Relaxed structures from a DFT study of these cases:
- an N vacancy with added H near the interface of HfO2 on GaN(0001)
- an N vacancy near the interface of HfO2 on GaN(0001)

They can include metastable forms and reference structures, such as a clean host or a free molecule. Learned potentials proposed many of the starting structures, and made any amorphous part.

A periodic cell (Ga75H5Hf36N74O73), relaxed in r2SCAN:
263
Lattice="11.4785 0 0 -0.4415 11.47 0 0.3635 -0.1144 23.3649" pbc="T T T"
N 6.725 0.418 0.069
N 8.956 2.601 0.068
N 5.785 3.365 0.067
N 2.571 3.971 0.098
N 10.989 4.725 0.134
N 4.905 6.371 0.098
N 1.843 7.023 0.119
N 10.257 7.872 0.085
N 1.001 10.252 0.098
N 0.574 1.586 0.168
N 7.009 8.633 0.189
N 4.174 9.344 0.2
N 8.022 5.63 0.251
N 9.336 10.925 0.314
N 3.676 0.975 0.355
Ga 4.378 4.559 0.699
Ga 0.564 8.428 0.684
Ga 8.824 9.077 0.707
Ga 2.805 10.593 0.747
Ga 8.49 0.845 0.769
Ga 10.74 2.911 0.802
Ga 7.552 3.782 0.767
Ga 1.271 5.261 0.783
Ga 9.846 6.106 0.811
Ga 5.851 10.077 0.823
Ga 5.399 1.619 0.864
Ga 2.251 2.197 0.881
Ga 6.643 6.856 0.921
Ga 3.565 7.6 0.863
Ga -0.331 11.385 0.976
N 8.48 0.76 2.741
N 7.583 3.81 2.742
N 4.451 4.563 2.699
N 1.367 5.314 2.748
N 0.523 8.39 2.692
N 8.895 9.134 2.711
N 2.735 10.669 2.741
N 5.386 1.535 2.797
N 2.274 2.253 2.821
N 10.688 2.998 2.778
N 9.788 6.096 2.767
N 6.683 6.852 2.826
N 3.592 7.617 2.797
N 5.843 9.976 2.778
N -0.366 11.413 2.874
Ga 6.724 0.272 3.416
Ga 3.614 0.977 3.402
Ga 8.913 2.532 3.401
Ga 5.804 3.33 3.385
Ga 2.705 4.053 3.388
Ga 11.094 4.796 3.398
Ga 8.032 5.582 3.415
Ga 4.906 6.321 3.392
Ga 1.808 7.101 3.375
Ga 10.233 7.89 3.366
Ga 7.144 8.662 3.393
Ga 4.071 9.426 3.369
Ga 0.991 10.137 3.41
Ga 9.32 10.909 3.405
Ga 0.513 1.743 3.462
N 5.809 3.305 5.344
N 4.938 6.334 5.335
N 1.832 7.11 5.347
N 10.226 7.876 5.342
N 4.065 9.427 5.324
N 6.717 0.244 5.36
N 3.604 0.99 5.359
N 0.509 1.752 5.407
N 8.911 2.524 5.368
N 2.712 4.059 5.351
N 11.103 4.81 5.367
N 8.028 5.582 5.368
N 7.147 8.644 5.352
N 0.963 10.153 5.367
N 9.34 10.92 5.364
Ga 3.631 7.637 5.907
Ga 8.478 0.734 6.009
Ga 5.378 1.507 5.966
Ga 2.283 2.272 5.995
Ga 10.67 3.035 6.034
Ga 7.58 3.796 5.99
Ga 4.477 4.567 5.983
Ga 1.386 5.324 5.984
Ga 9.792 6.096 6.007
Ga 6.697 6.863 5.985
Ga 0.5 8.379 5.988
Ga 8.906 9.143 6.017
Ga 5.827 9.924 5.978
Ga 2.726 10.672 5.991
Ga 11.109 11.425 6.008
N 3.672 7.652 7.842
N 5.379 1.489 7.909
N 2.279 2.289 7.948
N 7.578 3.786 7.945
N 4.472 4.571 7.931
N 6.697 6.868 7.948
N 5.829 9.92 7.928
N 2.707 10.669 7.946
N 8.483 0.715 7.963
N 10.681 3.039 8.008
N 1.385 5.351 7.971
N 9.784 6.087 7.972
N 0.499 8.359 7.962
N 8.916 9.141 7.978
N 11.117 11.424 7.97
Ga 1.916 7.147 8.401
Ga 3.609 0.999 8.542
Ga 5.789 3.273 8.535
Ga 6.701 0.222 8.576
Ga 0.536 1.731 8.607
Ga 8.896 2.499 8.582
Ga 2.71 4.075 8.601
Ga 8.007 5.581 8.574
Ga 4.927 6.351 8.554
Ga 7.14 8.659 8.615
Ga 4.069 9.425 8.552
Ga 0.944 10.134 8.615
Ga 9.364 10.915 8.647
Ga 11.101 4.84 8.659
Ga 10.21 7.858 8.66
H 2.351 7.333 10.013
N 6.692 0.213 10.521
N 3.598 1.008 10.466
N 5.754 3.26 10.462
N 2.662 4.148 10.548
N 7.939 5.562 10.521
N 4.879 6.348 10.527
N 4.044 9.447 10.511
N 0.555 1.707 10.579
N 8.867 2.465 10.551
N 10.141 7.831 10.616
N 7.105 8.678 10.569
N 0.925 10.018 10.56
N 9.375 10.913 10.614
N 11.043 4.81 10.654
Ga 7.507 3.759 11.042
Ga 2.336 2.305 11.135
Ga 10.657 2.978 11.073
Ga 6.669 6.894 11.126
Ga 3.669 7.695 11.138
Ga 2.673 10.695 11.091
Ga 8.437 0.658 11.172
Ga 5.364 1.486 11.152
Ga 4.469 4.541 11.159
Ga 9.652 6.067 11.31
Ga 0.408 8.234 11.33
Ga 8.862 9.144 11.346
Ga 5.781 9.958 11.256
Ga 11.151 11.369 11.289
Ga 1.315 5.411 11.364
O 10.599 2.799 12.934
O 7.506 3.664 12.905
H 8.826 9.226 12.896
O 2.505 10.975 12.877
O 5.361 1.284 12.953
O 2.509 2.307 13.018
O 4.839 4.271 12.972
O 6.383 6.931 12.959
O 3.359 7.843 12.981
O 8.302 0.613 13.095
O 2.14 5.145 13.086
O 9.159 6.192 13.084
O 0.515 8.682 13.146
O 5.617 9.936 13.108
O 0.328 0.083 13.151
Hf 8.812 2.475 13.903
Hf 1.526 7.015 13.852
Hf 0.715 1.941 13.99
Hf 3.905 0.824 14.142
Hf 6.513 5.143 14.065
Hf 5.121 8.081 14.169
Hf 1.223 10.196 14.388
Hf 3.467 4.393 14.46
O 4.745 6.104 14.631
Hf 6.888 11.099 14.637
O 11.435 5.955 14.656
O 8.884 4.123 15.048
Hf 9.439 6.195 15.021
O 6.805 9.01 14.956
O 1.868 0.804 15.179
O 1.515 3.39 15.236
O 3.1 10.457 15.176
O 10.444 1.87 15.38
O 5.572 0.401 15.527
O 7.745 1.71 15.515
O 3.997 2.505 15.478
O 2.42 5.947 15.451
O 1.473 8.264 15.493
O 7.442 6.359 15.587
O 5.978 4.121 15.721
O 11.316 10.162 15.837
O 8.546 10.723 15.856
O 4.299 8.413 16.112
O 9.69 7.943 16.229
Hf 0.706 4.946 16.319
Hf 7.819 8.831 16.642
Hf 10.697 0.191 16.677
Hf 5.98 2.239 16.673
O 9.982 5.247 16.834
Hf 9.349 3.149 16.902
Hf 4.213 10.433 16.855
Hf 2.503 2.212 17.038
Hf 2.97 7.187 16.988
O 6.257 10.183 17.114
Hf -0.016 8.594 17.203
O 4.638 5.871 17.291
O 2.434 4.343 17.358
Hf 6.66 5.483 17.404
O 0.688 6.582 17.529
O 0.824 1.207 17.556
O 7.502 3.474 17.551
O 11.385 3.619 17.621
O 3.533 0.517 17.713
O 6.876 7.519 17.912
O 2.02 8.917 17.883
O 9.78 1.449 18.043
O 4.427 2.845 18.102
O 10.631 10.222 18.209
O 6.086 0.909 18.311
O 8.204 9.578 18.655
Hf 3.82 4.758 18.788
Hf 10.408 5.627 18.842
O 8.428 5.815 18.782
O 4.437 9.818 18.83
O 3.071 6.746 19.059
O 10.409 7.666 19.114
Hf 6.384 10.575 19.15
Hf 11.517 2.269 19.193
O 5.864 4.878 19.239
O 2.132 2.704 19.318
Hf 4.312 1.176 19.609
O 10.051 3.728 19.627
Hf 7.935 7.597 19.696
Hf 2.858 8.947 19.714
Hf 9.64 10.493 19.955
O 11.389 0.584 20.331
O 8.35 0.185 20.416
O 6.45 8.935 20.431
O 2.352 10.739 20.352
O 5.705 0.075 20.722
O 5.546 2.525 20.675
O 1.367 5.126 20.686
O 1.347 7.906 20.835
O 3.902 4.716 20.948
O 9.038 8.761 21.005
Hf 6.15 4.429 21.146
O 10.067 5.909 21.055
O 4.004 7.93 21.121
O 6.91 6.47 21.162
O 11.172 9.875 21.235
O 2.959 1.501 21.337
O 11.669 2.877 21.282
O 7.926 3.43 21.261
Hf 10.839 7.844 21.29
Hf 2.138 3.355 21.419
Hf 2.632 6.449 21.399
Hf 7.082 1.351 21.486
Hf 1.442 -0.043 21.613
Hf 9.979 3.937 21.659
Hf 5.793 8.029 22.041
H 8.28 5.754 22.625
H 3.993 0.968 22.702
H 9.806 10.814 22.668

A periodic cell (Ga75H5Hf36N74O73, charge -1, net moment 1 μB), relaxed in r2SCAN:
263
Lattice="11.4785 0 0 -0.4415 11.47 0 0.3635 -0.1144 23.3649" pbc="T T T"
N 6.729 0.437 0.069
N 8.935 2.628 0.085
N 5.767 3.422 0.088
N 4.893 6.411 0.138
N 10.271 7.885 0.086
N 1.006 10.282 0.103
N 0.594 1.645 0.157
N 2.572 4.014 0.163
N 10.972 4.746 0.175
N 1.86 7.062 0.172
N 7.019 8.649 0.204
N 4.176 9.37 0.207
N 3.664 1.015 0.324
N 8.015 5.656 0.271
N 9.343 10.954 0.306
Ga 4.367 4.604 0.747
Ga 0.568 8.455 0.7
Ga 8.841 9.094 0.703
Ga 2.809 10.624 0.749
Ga 8.49 0.869 0.782
Ga 5.396 1.657 0.843
Ga 10.719 2.943 0.815
Ga 7.539 3.811 0.788
Ga 1.258 5.302 0.821
Ga 9.839 6.132 0.836
Ga 5.852 10.093 0.834
Ga 2.259 2.24 0.917
Ga 3.567 7.641 0.91
Ga 6.64 6.877 0.955
Ga -0.32 11.429 0.958
N 8.473 0.779 2.745
N 4.442 4.596 2.742
N 0.519 8.413 2.707
N 8.893 9.152 2.711
N 2.738 10.693 2.747
N 5.38 1.559 2.783
N 2.274 2.278 2.845
N 10.68 3.02 2.794
N 7.573 3.833 2.76
N 1.356 5.342 2.782
N 9.778 6.12 2.791
N 3.585 7.643 2.835
N 5.835 9.991 2.79
N 6.669 6.872 2.857
N -0.368 11.441 2.86
Ga 6.714 0.292 3.418
Ga 3.615 1 3.414
Ga 8.903 2.552 3.413
Ga 5.793 3.352 3.402
Ga 2.691 4.085 3.426
Ga 11.088 4.82 3.43
Ga 8.023 5.603 3.442
Ga 4.892 6.352 3.447
Ga 1.799 7.126 3.413
Ga 10.232 7.913 3.389
Ga 7.143 8.683 3.41
Ga 4.064 9.442 3.405
Ga 0.986 10.161 3.414
Ga 9.318 10.927 3.399
Ga 0.507 1.766 3.47
N 6.703 0.252 5.36
N 3.601 1.008 5.365
N 0.502 1.768 5.408
N 8.897 2.537 5.374
N 5.795 3.323 5.355
N 2.693 4.085 5.385
N 11.1 4.83 5.395
N 8.012 5.599 5.389
N 4.91 6.359 5.389
N 1.817 7.122 5.373
N 10.223 7.892 5.359
N 7.139 8.655 5.367
N 4.051 9.418 5.359
N 0.955 10.165 5.37
N 9.329 10.929 5.354
Ga 8.467 0.741 6.006
Ga 5.375 1.524 5.978
Ga 2.274 2.292 6.011
Ga 10.66 3.05 6.041
Ga 7.566 3.81 6.008
Ga 4.461 4.579 6.02
Ga 9.781 6.111 6.026
Ga 6.677 6.878 6.019
Ga 3.582 7.639 6.007
Ga 0.502 8.386 6.029
Ga 8.901 9.153 6.029
Ga 5.816 9.931 5.994
Ga 2.721 10.686 5.991
Ga 11.096 11.439 5.996
Ga 1.377 5.358 6.065
N 11.533 -0.031 7.944
N 5.385 1.5 7.913
N 5.816 9.914 7.937
N 2.712 10.677 7.93
N 8.471 0.709 7.953
N 2.274 2.296 7.958
N 10.666 3.041 7.999
N 7.562 3.792 7.958
N 4.453 4.569 7.96
N 1.375 5.378 8.048
N 9.768 6.096 7.98
N 6.665 6.87 7.976
N 3.59 7.634 7.958
N 0.493 8.377 7.986
N 8.902 9.142 7.988
Ga 3.615 1.001 8.526
Ga 6.695 0.218 8.581
Ga 0.521 1.738 8.592
Ga 8.883 2.493 8.573
Ga 5.772 3.285 8.569
Ga 7.995 5.589 8.591
Ga 4.893 6.342 8.613
Ga 7.13 8.656 8.635
Ga 4.056 9.42 8.575
Ga 0.939 10.175 8.57
Ga 9.354 10.916 8.648
Ga 2.695 4.084 8.658
Ga 11.086 4.84 8.688
Ga 1.848 7.167 8.727
Ga 10.208 7.861 8.663
N 3.649 0.967 10.437
N 6.694 0.182 10.52
N 8.841 2.425 10.525
N 5.752 3.267 10.495
N 7.93 5.574 10.533
N 4.048 9.41 10.519
N 0.937 10.147 10.498
N 0.543 1.696 10.554
N 2.717 4.042 10.597
N 10.977 4.764 10.635
N 4.821 6.341 10.576
N 10.233 7.815 10.627
N 7.13 8.66 10.585
N 9.372 10.894 10.616
Ga 7.518 3.753 11.025
Ga 5.39 1.48 11.149
Ga 2.362 2.208 11.098
Ga 10.62 2.944 11.063
Ga 6.623 6.885 11.131
Ga 3.458 7.653 11.078
Ga 0.546 8.355 11.136
Ga 2.708 10.684 11.061
Ga 8.428 0.632 11.18
Ga 4.467 4.539 11.286
Ga 9.67 6.053 11.32
Ga 5.776 9.924 11.259
Ga 11.138 11.39 11.271
Ga 8.903 9.114 11.352
Ga 1.26 4.747 11.748
H 0.822 6.402 12.042
O 5.426 1.245 12.947
O 10.515 2.635 12.907
O 7.569 3.63 12.875
H 8.886 9.185 12.904
O 2.58 10.874 12.861
O 2.611 2.103 12.959
O 6.43 6.904 12.974
O 3.42 7.835 12.998
O 0.698 8.616 12.988
O 0.378 0.043 13.13
O 8.305 0.57 13.112
O 5.005 4.269 13.075
O 9.12 6.149 13.1
O 5.674 9.925 13.117
O 2.559 5.185 13.159
Hf 1.631 6.939 13.82
Hf 0.785 1.976 13.861
Hf 8.796 2.424 13.922
Hf 3.949 0.76 14.09
Hf 6.693 5.142 14.069
Hf 5.141 8.065 14.151
Hf 1.242 10.142 14.325
O 0.011 5.875 14.612
Hf 3.748 4.457 14.689
O 4.913 6.148 14.739
Hf 6.922 11.028 14.652
O 8.774 4.141 15.03
Hf 9.508 6.192 15.023
O 6.84 8.96 14.962
O 1.559 3.364 15.132
O 1.889 0.82 15.154
O 3.083 10.431 15.189
O 10.431 1.899 15.389
O 5.612 0.313 15.533
O 4.1 2.406 15.477
O 2.476 5.953 15.49
O 1.423 8.242 15.452
O 7.746 1.679 15.566
O 5.925 4.111 15.709
O 7.521 6.386 15.686
O -0.126 10.183 15.803
O 8.578 10.673 15.885
O 4.291 8.372 16.131
O 9.742 7.925 16.224
Hf 0.761 4.868 16.264
Hf 10.712 0.197 16.645
Hf 6.007 2.176 16.681
Hf 7.815 8.709 16.661
O 10.014 5.216 16.778
Hf 4.233 10.361 16.841
Hf 2.536 2.07 16.893
Hf 9.341 3.132 16.887
Hf 2.979 7.136 17.048
Hf 0.038 8.589 17.148
O 6.291 10.103 17.123
O 2.524 4.17 17.2
O 4.568 5.781 17.326
Hf 6.604 5.464 17.428
O 7.476 3.467 17.543
O 0.737 6.521 17.477
O 0.867 1.222 17.604
O 11.375 3.607 17.587
O 3.534 0.412 17.724
O 2.052 8.876 17.899
O 9.794 1.458 18.027
O 6.805 7.485 17.989
O 4.355 2.697 18.175
O 10.667 10.217 18.165
O 6.135 0.854 18.314
O 8.441 5.828 18.703
O 8.255 9.484 18.654
Hf 3.723 4.598 18.83
Hf 10.418 5.641 18.763
O 4.469 9.806 18.85
O 3.005 6.623 19.119
O 10.558 7.653 19.098
Hf 6.446 10.499 19.137
Hf 11.531 2.329 19.202
O 5.797 4.782 19.253
O 1.95 3.196 19.451
Hf 4.374 1.015 19.621
O 10.061 3.786 19.609
Hf 2.883 8.912 19.737
Hf 7.947 7.535 19.758
Hf 9.709 10.454 19.916
O 11.467 0.569 20.275
O 8.418 0.14 20.39
O 2.464 10.724 20.401
O 6.506 8.906 20.467
O 5.79 -0.01 20.732
O 5.557 2.427 20.725
O 1.424 7.951 20.895
O 3.838 4.673 20.992
O 9.934 5.963 21.014
O 9.103 8.725 20.986
O 1.2 5.248 21.094
O 4.055 7.925 21.104
O 2.876 1.555 21.176
O 7.919 3.404 21.249
Hf 6.104 4.352 21.161
O 6.874 6.415 21.177
O 11.22 9.855 21.207
O 11.539 2.84 21.319
Hf 10.904 7.798 21.276
Hf 7.147 1.295 21.467
Hf 1.995 3.387 21.532
Hf 2.679 6.436 21.473
Hf 1.473 -0.049 21.58
Hf 9.935 3.989 21.649
Hf 5.801 8.018 22.07
H 8.257 5.783 22.647
H 3.981 1.018 22.673
H 9.795 10.848 22.657

A periodic cell (Ga75H5Hf36N74O73, charge -1, net moment 1 μB), relaxed in r2SCAN:
263
Lattice="11.4785 0 0 -0.4415 11.47 0 0.3635 -0.1144 23.3649" pbc="T T T"
N 6.719 0.394 0.089
N 8.942 2.572 0.065
N 5.788 3.327 0.074
N 2.57 3.947 0.099
N 10.977 4.705 0.141
N 4.907 6.344 0.091
N 1.837 7.004 0.115
N 10.25 7.857 0.095
N 0.998 10.229 0.111
N 0.562 1.551 0.17
N 7.001 8.612 0.208
N 4.171 9.321 0.211
N 8.011 5.611 0.261
N 9.326 10.9 0.33
N 3.671 0.945 0.361
Ga 4.38 4.531 0.699
Ga 0.559 8.407 0.694
Ga 8.814 9.055 0.725
Ga 8.481 0.818 0.786
Ga 10.728 2.881 0.795
Ga 7.549 3.76 0.776
Ga 1.266 5.239 0.777
Ga 9.834 6.091 0.815
Ga 5.843 10.055 0.845
Ga 2.799 10.564 0.762
Ga 5.393 1.589 0.884
Ga 2.243 2.17 0.872
Ga 6.631 6.835 0.936
Ga 3.563 7.573 0.863
Ga -0.34 11.352 0.987
N 4.449 4.542 2.696
N 1.354 5.285 2.742
N 0.511 8.364 2.696
N 8.878 9.108 2.725
N 8.466 0.732 2.755
N 5.376 1.511 2.813
N 2.264 2.219 2.809
N 10.671 2.965 2.767
N 7.573 3.788 2.751
N 9.768 6.078 2.765
N 6.664 6.829 2.841
N 3.58 7.589 2.796
N 5.828 9.948 2.799
N 2.729 10.638 2.754
N -0.378 11.383 2.882
Ga 6.71 0.244 3.438
Ga 3.603 0.948 3.411
Ga 8.898 2.506 3.41
Ga 5.794 3.308 3.399
Ga 2.701 4.019 3.371
Ga 11.07 4.767 3.379
Ga 8.015 5.562 3.431
Ga 4.887 6.3 3.415
Ga 1.797 7.074 3.377
Ga 10.221 7.866 3.377
Ga 7.129 8.636 3.419
Ga 4.057 9.389 3.395
Ga 0.982 10.11 3.421
Ga 9.306 10.883 3.42
Ga 0.502 1.718 3.458
N 2.715 4.016 5.319
N 11.057 4.776 5.331
N 1.809 7.074 5.338
N 10.21 7.854 5.345
N 6.697 0.212 5.379
N 3.597 0.958 5.363
N 0.494 1.727 5.399
N 8.886 2.495 5.372
N 5.795 3.287 5.355
N 8.001 5.567 5.383
N 4.908 6.32 5.358
N 7.129 8.618 5.378
N 4.045 9.382 5.35
N 0.953 10.128 5.373
N 9.323 10.893 5.375
Ga 1.358 5.262 5.921
Ga 8.46 0.706 6.024
Ga 5.366 1.488 5.98
Ga 2.272 2.242 5.991
Ga 10.649 3.006 6.028
Ga 7.565 3.778 6.006
Ga 4.458 4.548 6.001
Ga 9.774 6.075 6.012
Ga 6.665 6.841 6.023
Ga 3.586 7.602 5.967
Ga 0.488 8.351 5.997
Ga 8.893 9.115 6.04
Ga 5.804 9.892 6.012
Ga 2.718 10.643 6.008
Ga 11.096 11.401 6.011
N 1.336 5.224 7.836
N 5.376 1.481 7.92
N 2.271 2.246 7.937
N 4.452 4.564 7.948
N 3.578 7.614 7.918
N 8.464 0.689 7.975
N 10.652 2.998 7.993
N 7.566 3.778 7.958
N 9.765 6.078 7.974
N 6.647 6.853 7.986
N 0.491 8.342 7.953
N 8.905 9.116 8
N 5.798 9.889 7.959
N 2.709 10.65 7.955
N 11.102 11.404 7.963
Ga 1.812 7.013 8.42
Ga 3.608 0.98 8.548
Ga 6.683 0.198 8.596
Ga 0.523 1.711 8.603
Ga 8.876 2.478 8.589
Ga 5.775 3.272 8.553
Ga 2.683 4.04 8.578
Ga 11.083 4.804 8.623
Ga 7.988 5.582 8.596
Ga 4.862 6.351 8.636
Ga 7.128 8.641 8.649
Ga 4.034 9.384 8.615
Ga 0.943 10.124 8.608
Ga 10.226 7.845 8.685
Ga 9.356 10.896 8.659
H 1.737 6.522 9.924
N 6.696 0.213 10.539
N 3.629 1.026 10.468
N 5.764 3.287 10.478
N 2.683 4.083 10.529
N 7.936 5.599 10.543
N 0.941 10.14 10.543
N 0.551 1.726 10.574
N 8.866 2.466 10.556
N 11.036 4.806 10.618
N 4.757 6.417 10.608
N 10.289 7.847 10.641
N 7.139 8.674 10.599
N 4.053 9.46 10.565
N 9.381 10.913 10.624
Ga 7.522 3.783 11.045
Ga 2.345 2.284 11.13
Ga 10.655 2.991 11.067
Ga 6.6 6.908 11.143
Ga 2.7 10.735 11.095
Ga 8.441 0.655 11.176
Ga 5.384 1.507 11.164
Ga 4.457 4.57 11.176
Ga 1.358 5.353 11.28
Ga 9.694 6.103 11.309
Ga 3.371 7.779 11.287
Ga 0.646 8.329 11.305
Ga 5.793 9.947 11.283
Ga 11.148 11.404 11.291
Ga 8.934 9.121 11.359
O 10.623 2.817 12.934
O 7.534 3.66 12.908
H 8.882 9.209 12.909
O 2.526 10.998 12.892
O 5.388 1.29 12.967
O 2.527 2.316 13.016
O 4.876 4.269 12.988
O 2.236 5.209 13.046
O 6.425 6.921 12.991
O 8.335 0.625 13.102
O 9.193 6.194 13.087
O 5.695 9.957 13.145
O 0.347 0.107 13.16
O 3.416 7.968 13.228
O 0.53 8.713 13.166
Hf 1.559 7.047 13.833
Hf 8.844 2.485 13.905
Hf 0.741 1.958 13.989
Hf 6.552 5.131 14.074
Hf 3.928 0.839 14.156
Hf 5.185 8.061 14.223
Hf 1.253 10.205 14.394
Hf 3.493 4.423 14.459
Hf 6.905 11.108 14.626
O 11.462 5.974 14.671
O 4.788 6.088 14.67
O 8.906 4.141 15.046
Hf 9.465 6.215 15.017
O 6.858 9.04 14.999
O 1.89 0.838 15.196
O 1.538 3.424 15.226
O 3.117 10.49 15.211
O 10.471 1.892 15.388
O 5.605 0.414 15.544
O 7.774 1.738 15.526
O 4.025 2.521 15.484
O 2.439 5.97 15.456
O 1.475 8.277 15.526
O 7.466 6.36 15.595
O 6.02 4.125 15.748
O -0.137 10.191 15.843
O 8.573 10.76 15.881
O 9.715 7.964 16.237
O 4.336 8.435 16.166
Hf 0.728 4.97 16.321
Hf 10.726 0.216 16.683
Hf 6.014 2.253 16.681
Hf 7.867 8.882 16.675
O 9.989 5.262 16.843
Hf 9.369 3.167 16.899
Hf 4.242 10.453 16.875
Hf 2.531 2.228 17.032
Hf 2.987 7.213 16.992
Hf 0.009 8.614 17.193
O 6.28 10.202 17.16
O 4.667 5.893 17.308
O 2.457 4.355 17.358
Hf 6.693 5.5 17.41
O 0.851 1.23 17.568
O 7.534 3.485 17.574
O 11.405 3.644 17.631
O 0.687 6.595 17.554
O 3.551 0.537 17.73
O 6.92 7.538 17.919
O 2.035 8.934 17.901
O 9.808 1.47 18.054
O 4.45 2.862 18.107
O 10.643 10.234 18.216
O 6.104 0.93 18.336
O 8.221 9.607 18.69
Hf 3.842 4.775 18.783
Hf 10.427 5.638 18.847
O 8.442 5.818 18.8
O 4.445 9.856 18.862
O 3.077 6.757 19.065
O 10.385 7.674 19.141
Hf 11.537 2.286 19.195
Hf 6.398 10.598 19.184
O 2.162 2.723 19.327
O 5.883 4.893 19.252
Hf 4.332 1.198 19.614
O 10.072 3.741 19.639
Hf 7.962 7.609 19.705
Hf 2.87 8.966 19.727
Hf 9.655 10.515 19.969
O 11.413 0.597 20.331
O 8.365 0.212 20.448
O 6.46 8.942 20.447
O 2.354 10.744 20.379
O 5.556 2.547 20.686
O 1.354 5.137 20.685
O 5.717 0.101 20.751
O 1.343 7.923 20.835
O 3.901 4.733 20.948
O 9.042 8.783 21.031
O 10.073 5.916 21.076
O 4.009 7.933 21.129
Hf 6.156 4.452 21.153
O 6.928 6.48 21.17
O 11.69 2.883 21.293
O 7.933 3.457 21.274
Hf 10.836 7.856 21.302
O 11.173 9.891 21.257
O 2.965 1.508 21.351
Hf 2.158 3.365 21.405
Hf 2.622 6.459 21.387
Hf 7.088 1.377 21.521
Hf 1.444 -0.03 21.633
Hf 9.99 3.945 21.664
Hf 5.8 8.025 22.045
H 8.266 5.736 22.636
H 4.004 0.934 22.707
H 9.795 10.783 22.684
